First-principles data

Compound & Symmetry & Theory & States at the Fermi level [per eV per atom] \\
\hline
Sr2NiRh & R3m & r2SCAN+rVV10 & 1.13 \\
GaPd$_{3}$Mg$_{4}$ & P4/mmm, no. 123 & DFT-r2SCAN & 0.31 \\